Calculations on neutral titanium on the tellurium site (Ti_Te) (site 2 of 4) in Hf3TiSe4Te4 (No. 156) (36 atoms per supercell, pure elements as reference) with rVV10 yield a ΔEf of 3.04 eV.